Crystal; Case; Functional; Remark; O 1s XPS shift due to initial-state effects, measured from the substrate's own peak [eV]
OH-terminated α-cristobalite SiO₂(101) bearing 4.9 single Si–OH groups per square nanometer; "surface O atom (bonded to H and Si, and to Fe of the adsorbate; level with the adsorbate-free surface's top heavy atom) beside the adsorbed product of the step O-Fe(C5H5)* + HCOOH → O-Fe(O2CH)* + CpH (earlier: FeCp2 binds at O-H and loses Cp as CpH), adsorbate coverage of 0.61 per nm²"; r2SCAN ΔSCF on r2SCAN+rVV10 geometries; "its lab check passed, but had no case like this; the product may have lower forms"; 1.31
(001)-oriented monoclinic HfO₂ after surface hydroxylation (7.6 × 10¹⁴ OH/cm² in bridging sites); "O atom (bonded to O and Hf of the surface; accepting an H bond from O) of adsorbed atomic O, adsorbate coverage of 0.95 per nm²"; r2SCAN ΔSCF on r2SCAN+rVV10 geometries; its lab check passed, but had no case like this; 0.99
clean hexagonal La₂O₃(0001); "O atom (bonded to C, and to La of the surface; accepting an H bond from O) of intact adsorbed hexafluoroacetylacetone (enol), adsorbate coverage of 0.83 per nm²"; r2SCAN ΔSCF on r2SCAN+rVV10 geometries; "its lab check passed, but had no case like this; the substrate's O line converged slowly"; 1.57